DFT results

formula & space group & system & functional & remark & result \\
\hline
ordered Ge2.5Si0.5N4 & I-4 & +2% biaxial strain in the (001) plane & PET-OMAD-S (machine-learned potential) & - & strain-induced change in total energy 6.847 meV atom⁻¹; mean in-plane normal stress in the tension-positive convention 5.031 GPa \\
ordered Sn1.5Ge0.5C & P3m1 & -3.6% biaxial strain in the (0001) plane, other dimensions held & GGA-PBEsol & doubtful & strain-induced change in total energy 34.56 meV atom⁻¹ \\
YInF6 & P4/mmm & +1.5% biaxial strain in the (110) plane & LDA & - & strain-induced change in total energy 2.925 meV atom⁻¹; mean in-plane normal stress in the tension-positive convention 1.970 GPa \\
Sn5PbCa2 & Pmmm & +3% shear strain between [100] and [001] & GGA-PBEsol & doubtful & strain-induced change in total energy 2.467 meV atom⁻¹ \\
ordered W0.5Mo0.5S1.5Se0.5 & - & atomically thin sheet, +1.6% uniaxial strain in its plane, at right angles to a shortest lattice vector & Stillinger-Weber (force field) & - & strain-induced change in total energy 2.478 meV atom⁻¹; in-plane uniaxial stress (+ tensile, − compressive) 1.695 N/m \\
MoTa & Cmmm & +2.4% shear strain between [100] and [010] & EAM (force field) & - & strain-induced change in total energy 3.150 meV atom⁻¹; tangential stress 2.530 GPa \\
ordered AlP0.5As0.5 & P-4m2 & +3.6% shear strain between [100] and [001] & PET-MAD-S 1.6 (machine-learned potential) & - & strain-induced change in total energy 5.178 meV atom⁻¹; tangential stress 2.091 GPa \\
baddeleyite TiO2 & - & +3% biaxial strain in the (100) plane & GGA-PBE & doubtful: it includes the strain energy of another functional's geometry & strain-induced change in total energy -1.107 meV atom⁻¹ \\
YScSi2O7 & C2 & +0.8% biaxial strain in the (100) plane & PET-OMAD-S (machine-learned potential) & - & strain-induced change in total energy 0.959 meV atom⁻¹; mean in-plane normal stress in the tension-positive convention 1.561 GPa \\
ordered W0.5Mo0.5 & Cmmm & -1.2% biaxial strain in the (001) plane & RPBE & doubtful & strain-induced change in total energy 7.375 meV atom⁻¹ \\
Be & P63/mmc & +0.8% biaxial strain in the (0001) plane & PET-MAD-S 1.6 (machine-learned potential) & - & strain-induced change in total energy 1.015 meV atom⁻¹; mean in-plane normal stress in the tension-positive convention 2.535 GPa \\
ordered Ga1.5Al0.5O3 & Cm & +1% biaxial strain in the (100) plane & GFN1-xTB (tight binding) & - & strain-induced change in total energy 1.096 meV atom⁻¹; mean in-plane normal stress in the tension-positive convention 1.559 GPa \\
Fe4HfSc & F-43m & +3% biaxial strain in the (110) plane & PET-OMat-S (machine-learned potential) & - & strain-induced change in total energy 18.66 meV atom⁻¹; mean in-plane normal stress in the tension-positive convention 7.074 GPa \\
Ni9Fe2Mn & P-3m1 & +0.75% biaxial strain in the (0001) plane & SevenNet-0 (machine-learned potential) & - & strain-induced change in total energy 1.226 meV atom⁻¹; mean in-plane normal stress in the tension-positive convention 2.293 GPa \\
ScNaK2F6 & P4/mmm & +1.6% biaxial strain in the (110) plane, other dimensions held & GGA-PBE & - & strain-induced change in total energy 1.667 meV atom⁻¹; mean in-plane normal stress in the tension-positive convention 1.496 GPa \\
ordered Zr0.5Ti0.5O2 & Cmmm & +1.6% biaxial strain in the (100) plane, other dimensions held & GGA-PBEsol & - & strain-induced change in total energy 9.530 meV atom⁻¹; mean in-plane normal stress in the tension-positive convention 8.437 GPa \\
Hf2Si2SO7 & Cm & +3.6% shear strain between [100] and [010] & r²SCAN & - & strain-induced change in total energy 2.669 meV atom⁻¹; tangential stress 1.956 GPa \\
Al3InC3 & P-6m2 & +0.75% uniaxial strain along [1-100] & MACE-MPA-0 (machine-learned potential) & - & strain-induced change in total energy 0.426 meV atom⁻¹; uniaxial stress (tension positive) 1.337 GPa \\
GeSi13 & R3m & -3% uniaxial strain along [1-100] & GFN1-xTB (tight binding) & - & strain-induced change in total energy 7.760 meV atom⁻¹; uniaxial stress (tension positive) -3.727 GPa \\
ordered Mg0.5Zn0.5Al2O4 & F-43m & +1.2% biaxial strain in the (001) plane & MACE-MPA-0+D3(BJ) (machine-learned potential) & - & strain-induced change in total energy 2.193 meV atom⁻¹; mean in-plane normal stress in the tension-positive convention 3.044 GPa \\
FeB4 & Pnnm & +3% biaxial strain in the (010) plane & PET-OMAD-S (machine-learned potential) & - & strain-induced change in total energy 18.55 meV atom⁻¹; mean in-plane normal stress in the tension-positive convention 13.51 GPa \\
ordered Ga0.5In0.5As0.5Sb0.5 & Pmm2 & +2.25% shear strain between [100] and [010] & PBE+D3 & - & strain-induced change in total energy 0.793 meV atom⁻¹; tangential stress 0.390 GPa \\
AlNiCoFe & P4mm & +4.5% shear strain between [100] and [001] & MACE-MPA-0 (machine-learned potential) & - & strain-induced change in total energy 8.956 meV atom⁻¹; tangential stress 5.382 GPa \\
ordered Ge0.75Si0.25O2 & R-3 & -3% biaxial strain in the (10-10) plane, other dimensions held & GGA-PBEsol & - & strain-induced change in total energy 34.92 meV atom⁻¹; mean in-plane normal stress in the tension-positive convention -23.71 GPa \\
GaV6Si & Pm-3 & +3% biaxial strain in the (001) plane & MACE-MPA-0 (machine-learned potential) & - & strain-induced change in total energy 15.75 meV atom⁻¹; mean in-plane normal stress in the tension-positive convention 6.387 GPa \\
ordered In0.5Ga0.5P0.5As0.5 & P3m1 & -2.4% biaxial strain in the (0001) plane & GGA-PBEsol & - & strain-induced change in total energy 12.70 meV atom⁻¹; mean in-plane normal stress in the tension-positive convention -3.607 GPa \\
ordered KAgSe0.5Te0.5 & P4mm & +2.4% uniaxial strain along [001], other dimensions held & PET-OMat-S+D3(BJ) (machine-learned potential) & - & strain-induced change in total energy 2.363 meV atom⁻¹; uniaxial stress (tension positive) 1.120 GPa \\
high quartz (SiO2) & - & +1% uniaxial strain along [0001] & GGA-PBE & - & strain-induced change in total energy 0.414 meV atom⁻¹; uniaxial stress (tension positive) 1.014 GPa \\
ordered K0.5Li0.5NbO3 & R3m & -0.8% biaxial strain in the (0001) plane & r²SCAN & - & strain-induced change in total energy 0.935 meV atom⁻¹; mean in-plane normal stress in the tension-positive convention -1.190 GPa \\
Fe2BaP2I2 & Immm & +1% uniaxial strain along [100] & MACE-MPA-0 (machine-learned potential) & doubtful: it relaxed to a cell whose proportions differ from the given one's by over 8% & strain-induced change in total energy 0.438 meV atom⁻¹; uniaxial stress (tension positive) 0.447 GPa \\
ZnSiS3 & Cc & -1.5% uniaxial strain along [001] & SevenNet-l3i5 (machine-learned potential) & - & strain-induced change in total energy 0.946 meV atom⁻¹; uniaxial stress (tension positive) -0.918 GPa \\
CdHgSSe & P3m1 & -0.75% uniaxial strain along [11-20] & Stillinger-Weber (force field) & - & strain-induced change in total energy 0.383 meV atom⁻¹; uniaxial stress (tension positive) -0.576 GPa \\